Q: What does rev-vdW-DF2 give for Ru(EtCp)2 adsorbed on Al-terminated RuAl(100) precovered with 22.3 Ru per nm² (1.61 nm² cell) (remark: an adsorbate's ring lies on the surface, and has nearly left its metal; it may split as it lands; the search may have missed a lower arrangement of the layer)?
A: The shortest Ru(adsorbate)–Ru(surface) bond length is 2.47 Å, the shortest interfacial C–Ru bond, adsorbate C to surface Ru is 2.10 Å, the shortest interfacial H–Ru bond, adsorbate H to surface Ru is 1.91 Å, the maximum C-C bond length within the adsorbate is 1.53 Å, the d(C–H) in the adsorbate is 1.19 Å and the maximum Ru–C bond distance in the adsorbate is 2.11 Å.